DFT results

With PBEsol, we obtain for the (010) surface of Li2CuO2 (lithium cuprate) (space group Immm) (7.4-Å-thick slab) a surface energy of 0.7 J/m².